DFT results

| Compound | Case | Theory | Remark | Interatomic Pd-Br distance in the activated complex (bond made by the reaction) [Å] | Length of the shortest of 3 scissile Pd-Br bonds in the transition-state geometry [Å] | Pd–Br separation at the saddle point (longest of 3 bonds broken in the reaction) [Å] | Lower bound on the imaginary frequency of the transition state [cm⁻¹] |
|---|---|---|---|---|---|---|---|
| Pd(111) with a terrace Br coverage of 3.8 nm⁻² | etch step *PdBr + *Br → PdBr2(g) (the Pd is an adatom, and takes Br from the terrace), 1.05 nm² cell | r2SCAN+rVV10 | r2SCAN+rVV10's magnetism here may be an artefact; the saddle may be that of another motion | 3.71 | 2.51 | 3.01 | 44 |